Calculated properties

compound	space group	case	theory	volume [Å³/atom]
ordered Mg0.5Zn0.5O	P4/mmm	+1.5% biaxial strain parallel to (001)	DFT-LDA	9.6
Ag1 Cl6 Cs2 Tl1	P4/mmm	-	DFT (PBEsol)	29.0